First-principles data

compound; space group; system; experimental value; theory; remark; result
bixbyite In2O3; Ia-3; -; band gap = 2.8 eV (cubic); GW (G₀W₀@HSE06); -; "calculated largest energy gap near the Fermi level 2.693 eV; calculated energy separation between the highest filled and lowest empty states 2.693 eV"
PdAuSb2; P-3m1, No. 164; (10-10)-oriented surface, thickness t = 7.4 Å; -; WC; -; DOS within ~0.2 eV of E_F 0.524 states/eV per atom
CuAsSe2; Pna21, No. 33; (100)-oriented surface, thickness t = 11.4 Å; -; r²SCAN; doubtful: the cell's symmetry or starting geometry may have kept it from a lower structure; calculated bandgap 0.29 eV
Ga2AlN2P; P63mc, No. 186; carbon dopant on a phosphorus site, 1 of 6 replaced; -; PBEsol; -; substitutional energy 0.33 eV